When monolayer MoSe2 on a polar monolayer of α-In2Se3-type In2S3 (2×2 on √3×√3 cells, rotated by 30°, the polar layer strained to fit, the polar layer's dipole towards MoSe2, which lies on its fourfold side) is calculated with r2SCAN+rVV10 (remark: not checked against measurements), the electrostatic potential jump across the slab, top minus bottom vacuum is 1.649 V. We ran rev-vdW-DF2 on monolayer boron phosphide on a polar monolayer of CuInP2Se6 (2×2 on 1×1 cells, the polar layer strained to fit, the polar layer's dipole towards boron phosphide, which lies on its side with the Cu) (remark: not checked against measurements) and found that its electrostatic potential jump across the slab, top minus bottom vacuum is 0.430 V. When single-layer Bi$_{2}$Se$_{3}$ on top of polar single-layer α-In$_{2}$Se$_{3}$ (1×1 Bi$_{2}$Se$_{3}$ on the octahedral side of a 1×1 polar layer, the latter strained to match with its dipole pointing away from the interface) is calculated with optB86b-vdW (remark: not checked against measurements), the electrostatic potential jump across the slab, top minus bottom vacuum is -1.011 V.